[PBEsol] V2InN in R-3m: intrinsic resistivity at 300 K = 29 uOhm cm
[r²SCAN] MgScAuPt in P4mm, fixed MgScIrPt cell: intrinsic resistivity at 300 K = 12 uOhm cm
[PBEsol] ScAlSn in Cmcm: intrinsic resistivity at 300 K = 29 uOhm cm
[r²SCAN] MoN in R3m: intrinsic resistivity at 300 K = 23 uOhm cm
[r²SCAN] W3NbC4 in Amm2: intrinsic resistivity at 300 K = 17 uOhm cm
[PBEsol] TiNbCN in P2₁/m: intrinsic resistivity at 300 K = 18 uOhm cm
[PBEsol] Ti2Zn3Ga in Pmm2: intrinsic resistivity at 300 K = 62 uOhm cm
[r²SCAN] YPdZnGe2 in I-4m2: intrinsic resistivity at 300 K = 20 uOhm cm
[PBEsol] ZnAg₅ in P4/mmm: intrinsic resistivity at 300 K = 3 uOhm cm
[r²SCAN] MgAu₂ZnAl in P3m1: intrinsic resistivity at 300 K = 8 uOhm cm
[PBEsol] TiPt₂Ni in I4/mmm: intrinsic resistivity at 300 K = 15 uOhm cm
[r²SCAN] Sc₅RuAl₄ in P4/mmm: intrinsic resistivity at 300 K = 23 uOhm cm
[PBEsol] TaIr₃ in P6₃/mmc: intrinsic resistivity at 300 K = 9 uOhm cm
[PBEsol] YRhBC in P4/nmm: intrinsic resistivity at 300 K = 14 uOhm cm
[r²SCAN] ordered TaGe₀.₅Si₁.₅ in P4mm: intrinsic resistivity at 300 K = 11 uOhm cm [observed: TaGe0.5Si1.5 (alloy, P6222): resistivity = 73 μΩ cm (298 K)]
[PBEsol] ZrNb3C4 in Pm-3m: intrinsic resistivity at 300 K = 20 uOhm cm
[r²SCAN] MoTa₂VC₃ in R3m: intrinsic resistivity at 300 K = 67 uOhm cm
[r²SCAN] ordered Ti₀.₂₅Zr₀.₇₅ in Pm-3m: intrinsic resistivity at 300 K = 43 uOhm cm
[PBEsol] BaIrGa₂ in R-3m: intrinsic resistivity at 300 K = 36 uOhm cm
[r²SCAN] Ta₂ZrAsP₂ in Amm2: intrinsic resistivity at 300 K = 66 uOhm cm
[PBEsol] W₂VSi₂ in P4/mbm: intrinsic resistivity at 300 K = 82 uOhm cm
[r²SCAN] Au2Ga2Sn in P-3m1: intrinsic resistivity at 300 K = 19 uOhm cm
[r²SCAN] Ti₂AlN in R3m: intrinsic resistivity at 300 K = 18 uOhm cm [observed: Ti2AlN (MAX phase, P63/mmc): resistivity = 25 μΩ cm (300 K, residual resistivity ratio 8.5)]
[PBEsol] CuPd₂Al₄ in Cmmm: intrinsic resistivity at 300 K = 10 uOhm cm